First-principles data

When Al(CH$_{3}$)$_{2}$Cl on Al/Ir-terminated IrAl(110) with 15.6 preadsorbed Ir atoms per nm² (1.02 nm² cell) is calculated with rev-vdW-DF2 (remark: a bond is so stretched that an adsorbate may be little more than its pieces; an adsorbed state may be short-lived; it may split as it lands), the shortest bond from adsorbate Al to surface Ir is 2.44 Å, the shortest bond from adsorbate C to surface Ir is 2.12 Å, the shortest bond from adsorbate H to surface Ir is 1.93 Å, the shortest bond from adsorbate Cl to surface Ir is 2.48 Å, the C-H bond length within the adsorbate is 1.16 Å and the Al-C bond length within the adsorbate is 1.95 Å.

When an adatom of fluorine on the (100)-oriented molybdenum surface (1.3 F atoms/nm², most stable site) is calculated with rev-vdW-DF2, the largest displacement of a host atom is 0.10 Å and the strain energy of the host lattice is 0.07 eV.

When an O atom (bonded to 3 In and 1 Ga; to 2 In and 1 Ga without the defect; 2.97 Å from the defect) at an O vacancy holding two H (charge 0; as two H on metals; the missing O was bonded to 3 In and 1 Ga; nearest metals In at 1.9 Å, In at 2.1 Å, Ga at 2.4 Å, In at 2.5 Å and In at 3.9 Å) in amorphous InGaO_x (In/Ga = 1/1) is calculated with DFT (r2SCAN) (remark: such values missed their lab check; a learned potential made the glass), the quadrupole coupling C_Q of ¹⁷O is -2.89 MHz and the field-gradient asymmetry η is 0.47.

When Ar trapped at a vacancy of Si in RuSi (space group Pm-3m) (Ar next to 8 Ru and 6 Si, including the vacancy's formation, Ar taken from Ar gas, removed Si referred to the pure element) is calculated with r²SCAN+rVV10 on rescaled r²SCAN geometries (remark: not checked against measurements), the solution energy (without zero-point energy) is 7.36 eV and the solution energy (with zero-point energy from r2SCAN) is 7.41 eV.

When an O atom (bonded to 3 Ga; 2.81 Å from the defect) at an O vacancy (charge +2; the missing O was bonded to 3 Ga; nearest metals Ga at 2.4 Å, Ga at 2.7 Å, Ga at 2.8 Å, Ga at 3.0 Å and Ga at 3.0 Å) in amorphous Ga2O3 is calculated with HSE06 on r²SCAN geometries (remark: such values missed their lab check; a learned potential made the glass), the quadrupole coupling C_Q of ¹⁷O is 5.25 MHz.

We ran r²SCAN+rVV10 on the reaction Zn-O + HBr → Zn-Br + H-O of one molecule with one Zn-O bond in amorphous InGaZnO$_{4}$ network (at one 1.92 Å bond picked for a low transition state, with the attacked Zn bonded to 4 O, and the leaving O to 2 Ga and 1 Zn at angles of 122° and 123° to the bond) (remark: a learned potential made the glass; other bonds change too; the molecule falls apart with no barrier; the attacked bond doesn't fully break; includes a lasting rearrangement of the glass) and found that its zero-point correction to the reaction energy (from the free gas and the empty glass) is 0.13 eV.

We ran r²SCAN+rVV10//rev-vdW-DF2 on the reaction SiH3N(CH3)2* → SiH2N(CH3)2* + H* on Si-terminated C54-TiSi2(111) precovered with 1.7 C6H6 per nm² (1.82 nm² cell) (remark: the same calculation in rev-vdW-DF2 missed its lab check on clean surfaces' barriers; any barrier to entering the layer is left out) and found that its energy of the transition state relative to the gas-phase reactant is -0.98 eV.

When an excess Rh atom in non-crystalline MgSiO$_{3}$ (charge +3, Fermi level at mid-gap, mean over cells' lowest sites) is calculated with PBEsol on r²SCAN geometries (remark: not checked against measurements; a learned potential made the glass), the solution energy (against bulk Rh) is 4.97 eV and the solution energy (against a free Rh atom) is -1.70 eV.

We ran HSE06 ΔSCF on r²SCAN+rVV10 geometries on a Cl atom (bonded to Si of the surface; one of 2 alike) of reacted Cl2 (split into 2 × Cl (on Si)) on H-terminated Si(110) (one H per top-layer Si atom) (coverage 0.80 per nm²) (remark: not checked against measurements; other products may be lower) and found that its core-level Cl 2p3/2 binding-energy shift (relative to Cl bonded to Cl in gaseous Cl2) is -3.99 eV.

When a Si dangling bond (backed by two C and one O) with added H near the interface of SiO2 on 3C-SiC(001) (0.7 Å into the 3C-SiC from interface 1) is calculated with HISS (remark: one site in one model; shallow levels aren't counted; a lower structure may be missing), the stable charge across the gap of 3C-SiC is 0.00 e.

When Co migration by the vacancy mechanism in CuAl2 (space group I4/mcm) (starting from Co on Al's site and a vacancy of Al, whose lowest pair has Co moved to Cu's site) is calculated with optB86b-vdW on r²SCAN geometries (remark: not checked against measurements; activation energies built on it missed their lab check), the migration barrier (in all three dimensions) is 1.23 eV and the top of the highest hop in which the guest moves (above the lowest guest-vacancy pair) is 1.23 eV.

When the Si-C bond scission of Si(OH)$_{3}$-CF$_{3}$ by water in aqueous solution (cluster model of an as-made or plasma-exposed low-k film) (3 further explicit waters, in pure water, associative path) is calculated with r²SCAN-D4/SMD//B3LYP-D4 (remark: this method missed its lab check), the Gibbs energy of the reactant complex relative to the separated reactants (25 °C) is -0.8 kJ/mol, the Gibbs energy of the first transition state relative to the separated reactants (Si-O forms, 25 °C) is 23.7 kJ/mol, the Gibbs energy of the intermediate relative to the separated reactants (adduct, 25 °C) is 17.8 kJ/mol, the Gibbs energy of the second transition state relative to the separated reactants (Si-C breaks and 2 H transfers, 25 °C) is 88.0 kJ/mol and the Gibbs energy of the product complex relative to the separated reactants (25 °C) is -106.1 kJ/mol.